Calculated properties

Formula & Symmetry & Functional & Remark & Result \\
\hline
Ta3B4As(0001) & P-6m2, No. 187 & r2SCAN & - & r2SCAN E_ads(H2O, molecular) -0.80 eV \\
Dy15Mg2I16Cl31 & P1, No. 1 & HSE06 & 4f levels left out & calculated band gap 2.60 eV \\